Calculated properties

HgAlPSe in Pca21 by derived from HSE06, and from the study of doping limits (r2SCAN+rVV10, against HSE06's band edges) -> doping-limit window width 0.54 eV
chalcopyrite MgSiP2 in I-42d, #122 by derived from HSE06, and from the study of doping limits (r2SCAN, against HSE06's band edges) -> doping-limit window width 2.14 eV
Er2TeSe2 in Immm, #71 by derived from HSE06, and from the study of doping limits (r2SCAN+rVV10, against HSE06's band edges) -> doping-limit window width 2.20 eV
CsBaSiTe3 in C2/m, #12 by derived from HSE06, and from the study of doping limits (r2SCAN, against HSE06's band edges) -> doping-limit window width 0.56 eV
MgGa3SnP5 in C222_1, #20 by derived from HSE06, and from the study of doping limits (r2SCAN, against HSE06's band edges) -> doping-limit window width 0.47 eV
Mg2Sn3O8 in P63mc by derived from HSE06, and from the study of doping limits (r2SCAN, against HSE06's band edges) -> doping-limit window width 2.16 eV
ordered LiGa0.5Al0.5Si2As4 in P-4, #81 by derived from HSE06, and from the study of doping limits (r2SCAN, against HSE06's band edges) -> doping-limit window width 0.69 eV
Zn4AsS2Cl in I-4, #82 by derived from HSE06, and from the study of doping limits (r2SCAN, against HSE06's band edges) -> doping-limit window width 0.35 eV
LiAlSiC2 in P2_1/c, #14 by derived from HSE06, and from the study of doping limits (r2SCAN, against HSE06's band edges) -> doping-limit window width 0.91 eV
Y2ZnSe4 in Pnma, #62 by derived from HSE06, and from the study of doping limits (r2SCAN+rVV10, against HSE06's band edges) -> doping-limit window width 2.07 eV
KGaSb4Si2Se12 in P-42c, #112 by derived from HSE06, and from the study of doping limits (r2SCAN+rVV10, against HSE06's band edges) -> doping-limit window width 0.46 eV
CsGaGe4Se10 in I-4, #82 by derived from HSE06, and from the study of doping limits (r2SCAN+rVV10, against HSE06's band edges) -> doping-limit window width 0.28 eV
ordered Mg0.5Zn0.5GaAlTeSe3 in P1, #1 by derived from HSE06, and from the study of doping limits (r2SCAN+rVV10, against HSE06's band edges) -> doping-limit window width 0.77 eV
MgSiSe3 in Cmc2_1, #36 by derived from HSE06, and from the study of doping limits (r2SCAN+rVV10, against HSE06's band edges) -> doping-limit window width 1.97 eV
Sr3Ag2S4 in P6_3mc, #186 by derived from HSE06, and from the study of doping limits (r2SCAN+rVV10, against HSE06's band edges) -> doping-limit window width 1.33 eV
Li4CdGe2Te3S4 in C2, #5 by derived from HSE06, and from the study of doping limits (r2SCAN+rVV10, against HSE06's band edges) -> doping-limit window width 0.80 eV